First-principles data

| compound | system | method | remark | IAO-derived net atomic charge q(O) in the ground state [e] |
|---|---|---|---|---|
| SiO2-covered Si(001) | O atom (bonded to 2 Si at 1.60 to 1.65 Å with an angle of 129°; 3.4 Å from the defect's centre; 1.4 Å into the amorphous SiO2 from the interface) at a Si dangling bond (backed by three Si, a model of the Pb1 centre) (charge -1; 0.4 Å into the Si from the interface) in a stack | HSE06 | one small model of the interface | -0.92 |